DFT results

## 1.5×10²¹ cm⁻³ Sb-doped Si₃Ge (P-4m2 host, Ge-site dopant fraction 12.5%), ordered alloy, periodic array of neutral dopants, at the undoped r2SCAN lattice, no spin-orbit coupling
HSE06 on r²SCAN geometries results
remark: not checked against measurements
dopant scattering strength for electrons 0.20 eV from the band edge at scattering vector 1.14 Å⁻¹, as rms matrix element times cell volume: 61 eV Å³

## As-doped Si₃Ge (P-4m2, 2.08% of Si sites substituted, 7.5×10²⁰ cm⁻³), ordered alloy, periodic array of neutral dopants, site beside 2 Si and 2 Ge, at the undoped r2SCAN lattice, site symmetry mm2, no spin-orbit coupling
LAK on r²SCAN geometries results
remark: not checked against measurements; another form is close in energy, and other methods may prefer it
dopant scattering strength for electrons 0.21 eV from the band edge at scattering vector 0.57 Å⁻¹, as rms matrix element times cell volume: 17 eV Å³

## heavily scandium-doped ZnO (P63mc, 2.78% of the zinc replaced, 1.2×10²¹ dopant atoms/cm³), periodic array of neutral dopants, at the undoped r2SCAN lattice, no spin-orbit coupling
HSE06 on r²SCAN geometries results
remark: not checked against measurements
dopant scattering strength for electrons 1.05 eV from the band edge at scattering vector 0.60 Å⁻¹, as rms matrix element times cell volume: 18 eV Å³

## SnO2 (P42/mnm) with W on 4.17% of the Sn sites (1.1×10²¹ cm⁻³), periodic array of neutral dopants, at the undoped r2SCAN lattice, no spin-orbit coupling
TASK on r²SCAN geometries results
remark: not checked against measurements; dopant states pin the Fermi level, so the carrier count is an estimate
dopant scattering strength for electrons 1.50 eV from the band edge at scattering vector 0.65 Å⁻¹, as rms matrix element times cell volume: 61 eV Å³

## SiGe (F-43m) with C on 3.12% of the Ge sites (7.3×10²⁰ cm⁻³), ordered alloy, periodic array of neutral dopants, at the undoped r2SCAN lattice, no spin-orbit coupling
TASK on r²SCAN geometries results
remark: not checked against measurements
dopant scattering strength for electrons 0.04 eV from the band edge at scattering vector 0.57 Å⁻¹, as rms matrix element times cell volume: 64 eV Å³

## tetragonal SnO₂ (P42/mnm) with 3.12% of the O atoms replaced by Br (1.7×10²¹ cm⁻³), periodic array of neutral dopants, at the undoped r2SCAN lattice, site symmetry m, no spin-orbit coupling
HSE06 on r²SCAN geometries results
remark: not checked against measurements; another form is close in energy, and other methods may prefer it
dopant scattering strength for electrons 1.90 eV from the band edge at scattering vector 0.82 Å⁻¹, as rms matrix element times cell volume: 37 eV Å³

## Si3Ge (P-4m2) with As on 1.56% of the Ge sites (1.9×10²⁰ cm⁻³), ordered alloy, periodic array of neutral dopants, at the undoped r2SCAN lattice, no spin-orbit coupling
TASK on r²SCAN geometries results
remark: not checked against measurements
dopant scattering strength for electrons 0.20 eV from the band edge at scattering vector 0.40 Å⁻¹, as rms matrix element times cell volume: 75 eV Å³

## beta-Ga₂O₃ (C2/m) containing 3.2×10²¹ lutetium atoms per cubic centimeter in place of 8.33% of its gallium atoms, periodic array of neutral dopants, site beside 6 O, at the undoped r2SCAN lattice, no spin-orbit coupling
HSE06 on r²SCAN geometries results
remark: not checked against measurements
dopant scattering strength for electrons 1.74 eV from the band edge at scattering vector 0.87 Å⁻¹, as rms matrix element times cell volume: 24 eV Å³

## SiGe:Sn (F-43m, N_Sn = 2.2×10²⁰ cm⁻³, 0.926% of Ge sites), ordered alloy, periodic array of neutral dopants, at the undoped r2SCAN lattice, no spin-orbit coupling
LAK on r²SCAN geometries results
remark: not checked against measurements
dopant scattering strength for electrons 0.00 eV from the band edge at scattering vector 0.38 Å⁻¹, as rms matrix element times cell volume: 17 eV Å³

## Te-doped Si₃Ge (P-4m2, 2.08% of Si sites substituted, 7.5×10²⁰ cm⁻³), ordered alloy, periodic array of neutral dopants, site beside 2 Si and 2 Ge, at the undoped r2SCAN lattice, site symmetry mm2, no spin-orbit coupling
LAK on r²SCAN geometries results
remark: not checked against measurements; another form is close in energy, and other methods may prefer it
dopant scattering strength for electrons 0.21 eV from the band edge at scattering vector 0.57 Å⁻¹, as rms matrix element times cell volume: 28 eV Å³

## InGaZnO4 (R3m) with Lu on 25% of the In sites (3.1×10²¹ cm⁻³), crystal with Ga and Zn in separate layers, periodic array of neutral dopants, at the undoped r2SCAN lattice, no spin-orbit coupling
HSE06 on r²SCAN geometries results
remark: not checked against measurements
dopant scattering strength for electrons 2.69 eV from the band edge at scattering vector 1.12 Å⁻¹, as rms matrix element times cell volume: 11 eV Å³

## F-43m InP with [S_P] = 1.2×10²¹ cm⁻³ (6.25% of P sites), periodic array of neutral dopants, at the undoped r2SCAN+rVV10 lattice, no spin-orbit coupling
TASK on r²SCAN geometries results
remark: not checked against measurements
dopant scattering strength for electrons 0.81 eV from the band edge at scattering vector 1.07 Å⁻¹, as rms matrix element times cell volume: 56 eV Å³